First-principles data

| crystal | space group | case | theory | ⟨d_NN⟩ [Å] | height difference between the highest and lowest nuclei in the film [Å] | shortest interatomic contact [Å] |
|---|---|---|---|---|---|---|
| Cu-Al compound Cu₃Al | P6₃/mmc | (101̄0) slab, slab thickness = 8.9 Å | r2SCAN | 2.514 | 7.253 | 2.484 |
| Mn-Au-Ag compound MnAu₂Ag₆ | C2/m | (001) slab, slab thickness = 6.0 Å | PBEsol | 2.783 | 3.998 | 2.725 |